DFT results

wurtzite CdSe (space group P63mc), antimony substituting for cadmium, each chemical potential set to the energy per atom of the pure element by rev-vdW-DF2 with HSE06 band edges (remark: not checked against measurements) -> ΔH_f (E_F = E_VBM + E_g/2) 1.41 eV, most stable charge state with the Fermi level at midgap 1 e
O vacancy at the 180° domain wall on (100) in tetragonal PbTiO3, biaxially clamped to SrTiO3 along a and b, defect charge state +2, located at (0.5, 0, 0.5) of the paraelectric parent cell, periodic wall area 65 Å² per defect by r²SCAN on r²SCAN+rVV10 geometries (remark: not checked against measurements; uncorrected for its images' field, which can attract the wall) -> trapping energy of the defect at the domain wall, positive if attractive 0.237 eV, absolute energy difference between the two domains 0.001 eV
gas-phase ion-pair formation e⁻ + InCpCl2 → InCpCl⁺ (rearranged) + Cl⁻ + e⁻ by PBE0-D3(BJ)//ωB97X-D3(BJ) (remark: not checked against measurements) -> thermodynamic threshold energy at 0 K 6.90 eV
clean W(110), reaction EtOH → OEt* + H* (by O-H scission; EtOH = ethanol), 1.13 nm² of surface per supercell by r²SCAN+rVV10 -> partial charge of the reacting O atom at the transition state from Bader analysis -1.17 e, partial charge of the reacting H atom at the transition state from Bader analysis 0.25 e
In-Ga-Zn oxide (amorphous, 2:1:1 metal atomic ratio), O atom (of a hydroxyl; neighbours Ga at 1.93 Å (which has 5 O), In at 2.08 Å (6 O); H at 0.979 Å; 0.98 Å from the defect) at interstitial H (charge -1; as a hydroxyl; nearest metals Ga at 2.4 Å, In at 2.7 Å, In at 2.9 Å, Zn at 2.9 Å and In at 3.1 Å) by LAK on r²SCAN geometries (remark: such values missed their lab check; a learned potential made the glass; the structure isn't a minimum in HSE06; it may ionize in a larger cell; metals trap two of the electrons, and in HSE06 such forms are almost never as stable as charge +1; includes a lasting rearrangement of the glass; the sign means little, as η is near 1) -> ¹⁷O C_Q -6.49 MHz, EFG asymmetry parameter η 0.96
SiOH* on Mo(111) by r²SCAN+rVV10//rev-vdW-DF2 (remark: the same calculation in rev-vdW-DF2 missed its lab check) -> energy of formation from H2O(g), SiH4(g) and H2(g) -2.92 eV
Ti on Si's site in a stack of amorphous SiO2 between TiN(001) electrodes with 1.7 more O per nm², 2.1 Å from the electrode's outer plane at interface 1, at a site bonded to 1 N + 3 O, 8.6×10¹³ per cm² by LAK (remark: one site in one model) -> number of electrons the electrode gains from the defect, from Bader analysis -0.53, Q_Bader(Ti) 2.15 e
Pt(111) with adsorbed GeH4 and no other surface species or termination layer, coverage 0.94 per nm², reacted: split into GeH (on Pt) and 3 × H (on Pt), 3 Ge-H bonds opened by r²SCAN+rVV10 -> d_min(Ge_ads-Pt_surf) 2.37 Å, d_min(H_ads-Pt_surf) 1.83 Å
rhombohedral tungsten chloride WCl3 (space group R-3) by RPBE//rev-vdW-DF2 (remark: not checked against measurements; has imaginary modes; open d shells are described poorly without a U) -> harmonic formation free energy at 200 °C relative to solid W and gaseous Cl2 at 1 bar -0.392 eV/atom, harmonic formation free energy at 300 °C relative to solid W and gaseous Cl2 at 1 bar -0.334 eV/atom, harmonic formation free energy at 400 °C relative to solid W and gaseous Cl2 at 1 bar -0.277 eV/atom
second transition state in the aqueous oxidation of the Si-Ge bond of Si(OSiH3)3-GeH3 (a cluster model of SiGe under its native oxide) by H2O2, 3 further explicit waters, etchant at 1 mol/L, multistep oxidation; at this point: Ge-O forms, Si-Ge breaks, O-O breaks and 2 H transfers by ωB97M-V/SMD//B3LYP-D4 -> Wiberg bond index of the Si–Ge bond to the leaving group 0.74, IAO charge on the central Si atom 1.58 e, net atomic charge of the leaving Ge from IAO population analysis 0.09 e
a free-standing (011) film of 5 cation layers cut from monoclinic (P21/c) ZrO2, bare by r²SCAN+rVV10 (remark: not checked against measurements) -> avg. O bond length (O CN = 2, lower-E_vac side) 1.99 Å, mean net Bader charge of O with 2 nearest-neighbor cations at the face with the lower E_vac -1.22 e, avg. O bond length (O CN = 3, lower-E_vac side) 2.14 Å, mean net Bader charge of O with 3 nearest-neighbor cations at the face with the lower E_vac -1.33 e
cubic Al (space group Fm-3m), (111) cleavage through a layer of substitutional Li on Al sites, 3.63 Li atoms/nm² (1 per 4 primitive surface cells), charge-neutral supercell, cleaved between atomic layers 2.30 Å apart by PBEsol on rescaled r²SCAN geometries (remark: not checked against measurements) -> rigid ΔW_sep per Li atom (doped minus pure crystal) -0.20 eV, σ_max of the rigid traction–separation curve (estimated at the r²SCAN peak position) 11.7 GPa, peak traction change Δσ_max/σ_max,0 relative to the pure crystal (estimated at the r²SCAN peak opening) -3.8 %
Si(100)-(2×1) with one Cl on each dimer atom and adsorbed C2H6, coverage 0.85 × 10¹⁴ cm⁻², molecular state by r²SCAN+rVV10 -> shortest nonbonded H···Cl distance between adsorbate H and surface Cl 3.07 Å, largest-magnitude change in C-H bond length on adsorption (signed) 0.001 Å, largest change in d(C–C) from the free to the adsorbed molecule 0.000 Å
cubic Ta (space group Im-3m), cobalt diffusion by exchange with a vacancy, Ta-site substitutional–vacancy pair, vacancy also on the Ta site by RPBE on r²SCAN geometries (remark: the same calculation in r2SCAN missed its lab check on differences between solutes) -> diffusion activation energy at the equilibrium vacancy concentration 4.02 eV, extrinsic diffusion activation energy (fixed vacancy concentration) 1.07 eV
AlN(10-10), with one NH2 on each top Al and one H on each top N, after replacing 4.3 NH2 per nm² by F, periodic surface cell, 0.93 nm² in area by RPBE//r²SCAN+rVV10 -> vacuum-level shift ΔE_vac from the unmodified surface, with the slab-interior potential as reference 1.36 eV
zinc-blende InP (space group F-43m), Au on In's site, with the pure elements as reservoirs by r²SCAN+rVV10 with HSE06 band edges (remark: not checked against measurements) -> ΔH_f (E_F = E_VBM + E_g/2) 2.29 eV, most stable charge state with the Fermi level at midgap -1 e